Calculated properties

With BEEF-vdW on rescaled rev-vdW-DF2 geometries, we obtain for Nb in place of one Si atom 2.5 Å below the Ni/Si-terminated NiSi(111) surface (axes b < a < c) (remark: the same calculation in rev-vdW-DF2 missed its lab check on pure metals; a whole plane shifted sideways, so it may depend on the slab's size) a substitution energy E$_{sub}$ (Nb on the Si site, elemental solid reference states) of 1.00 eV and a segregation energy ΔE$_{seg}$ referenced to a like site 4.9 Å beneath the surface (negative values favour this site) of -0.51 eV.
Calculations on stepped Mo(321) with one Mo atom at a depth of 2.3 Å replaced by Mn with r2SCAN+rVV10 on rescaled rev-vdW-DF2 geometries (remark: the same calculation in rev-vdW-DF2 missed its lab check on pure metals) yield an energy change on replacing one Mo with Mn (free-atom Mn and solid Mo references) of -3.01 eV.
Calculations on the δ-Ni$_2$Si(100) slab in which one Ni atom 0.7 Å below the Ni-terminated surface is replaced by B (cell edges b₀ < a₀ < c₀) with r2SCAN+rVV10 on rescaled rev-vdW-DF2 geometries (remark: the same calculation in rev-vdW-DF2 missed its lab check on pure metals; the clean slab may be magnetic) yield a B_Ni defect formation energy with chemical potentials from gas-phase BH$_3$ minus 3/2 H$_2$ for B and the ferromagnetic elemental solid for Ni of 0.07 eV.
Calculations on Zn in place of one Si atom 1.5 Å below the Si-terminated IrSi(011) surface (axes b < a < c) with BEEF-vdW on rescaled rev-vdW-DF2 geometries (remark: the same calculation in rev-vdW-DF2 missed its lab check on pure metals) yield a substitution energy E$_{sub}$ (Zn on the Si site, elemental solid reference states) of 1.71 eV and a segregation energy ΔE$_{seg}$ referenced to a like site 4.5 Å beneath the surface (negative values favour this site) of 0.03 eV.
With r2SCAN+rVV10 on rescaled rev-vdW-DF2 geometries, we obtain for W in place of one Ti atom 1.3 Å below the Al-terminated Al3Ti(110) surface (remark: the same calculation in rev-vdW-DF2 missed its lab check on pure metals) a substitution energy E$_{sub}$ (W on the Ti site, elemental solid reference states) of 0.60 eV and a segregation energy ΔE$_{seg}$ referenced to a like site 4.0 Å beneath the surface (negative values favour this site) of -0.08 eV.
Calculations on a substitutional C impurity at a lattice site 4.6 Å beneath the (10$\bar{1}$0) surface of Ru (relaxed C position: off-site) with BEEF-vdW on rescaled rev-vdW-DF2 geometries (remark: the same calculation in rev-vdW-DF2 missed its lab check on pure metals) yield a ΔE for host + CH$_4$(g) → host with C in place of one Ru + 2 H$_2$(g) + Ru(s) of 4.56 eV.
Calculations on a substitutional Ni impurity at a lattice site 4.3 Å beneath the (111) surface of Rh with rev-vdW-DF2 (remark: this method missed its lab check on pure metals) yield an energy change on replacing one Rh with Ni (solid Rh and ferromagnetic solid Ni reservoirs) of 0.28 eV.
With RPBE on rescaled rev-vdW-DF2 geometries, we obtain for one Pt atom replacing one Si atom 4.4 Å under the Si-terminated (112) face of MoSi$_2$ in its tetragonal form (remark: the same calculation in rev-vdW-DF2 missed its lab check on pure metals) a substitution energy E$_{sub}$ (Pt on the Si site, elemental solid reference states) of 2.11 eV.
Calculations on a substitutional Zn impurity at a lattice site 4.7 Å beneath the (111) surface of Al with BEEF-vdW on rescaled rev-vdW-DF2 geometries (remark: the same calculation in rev-vdW-DF2 missed its lab check on pure metals) yield a substitution energy E$_{sub}$ (Zn on the Al site, elemental solid reference states) of 0.14 eV.
Calculations on Ta in place of one Si atom 4.4 Å below the Si-terminated tetragonal WSi2(112) surface with r2SCAN+rVV10 on rescaled rev-vdW-DF2 geometries (remark: the same calculation in rev-vdW-DF2 missed its lab check on pure metals) yield a substitution energy E$_{sub}$ (Ta on the Si site, elemental solid reference states) of 1.63 eV.
With RPBE on rescaled rev-vdW-DF2 geometries, we obtain for substitutional Al at the Si site 3.0 Å below the Co/Si-terminated CoSi(100) surface (remark: the same calculation in rev-vdW-DF2 missed its lab check on pure metals; the clean slab may be magnetic) a substitution energy E$_{sub}$ (Al on the Si site, elemental solid reference states) of 0.06 eV.
Calculations on Al/Co-terminated CoAl(110) with one Al atom 2.1 Å below the surface replaced by B with BEEF-vdW on rescaled rev-vdW-DF2 geometries (remark: the same calculation in rev-vdW-DF2 missed its lab check on pure metals) yield a formation energy of substitutional B at the Al site relative to BH$_3$(g) − 3/2 H$_2$(g) and Al(s) of 0.71 eV and a segregation energy ΔE$_{seg}$ referenced to a like site 4.1 Å beneath the surface (negative values favour this site) of -0.37 eV.